Computed values

[r²SCAN+rVV10//rev-vdW-DF2] Al(CH3)Cl2 adsorbed on Al-terminated γ-TiAl(110) (remark: the same calculation in rev-vdW-DF2 missed its lab check on binding energies; the slab's lower magnetic state isn't used): harmonic free energy of adsorption at 10 Pa (200 °C) = -0.55 eV, harmonic free energy of adsorption at 10 Pa (300 °C) = -0.29 eV, harmonic free energy of adsorption at 10 Pa (400 °C) = -0.03 eV